Simulation summary

When MgNi2O5 [C2221] is calculated with r2SCAN, the maximum site-projected spin moment is 1.016 μB.

We ran HSE06 on RbUAuSe$_3$ [Cmcm, orthorhombic] and found that its maximum site-projected spin moment is 1.954 μB.

We ran HSE06 on the (010) surface of In2MnZr2S6 [C2/m] (16.3 Å film) (remark: not the ground state) and found that its maximum site-projected spin moment is 4.534 μB.

When vanadium incorporated on the Ti sublattice in tetragonal PTO [P4mm, tetragonal] (x_V = 8.33%) is calculated with r2SCAN (remark: doubtful: differences from other cells or methods may come from unequal k-meshes, smearings or other settings), the maximum site-projected spin moment is 0.749 μB.

We ran r2SCAN on the (010) face of GdSeO$_3$Cl [Pnma, orthorhombic] (3.5-Å-thick slab) and found that its maximum site-projected spin moment is 6.898 μB.

When NaFeSO4F [P-1] is calculated with r2SCAN, the maximum site-projected spin moment is 3.489 μB.

When MgV$_2$P$_2$O$_{10}$ [C2/m, monoclinic] is calculated with r2SCAN, the maximum site-projected spin moment is 0.788 μB.

We ran WC on MnBeSe$_2$ [P$\bar{4}$m2, tetragonal] and found that its maximum site-projected spin moment is 4.230 μB.

When the (100) surface of K2AgVSe4 [Fddd] (4.4 Å film) is calculated with r2SCAN, the maximum site-projected spin moment is 2.428 μB.

When Gd3InO6 [Cmc21] is calculated with r2SCAN, the maximum site-projected spin moment is 6.750 μB.

We ran r2SCAN+rVV10 on Ba$_3$MnSn$_2$O$_9$ [P$\bar{3}$m1, trigonal] and found that its maximum site-projected spin moment is 2.647 μB.

We ran optB86b-vdW+U+SOC on an atomically thin sheet of U$_4$O$_8$BrCl$_3$ and found that its maximum site-projected spin moment is 0.831 μB and its largest single-atom μ$_{orb}$ (magnitude) is 1.804 μB.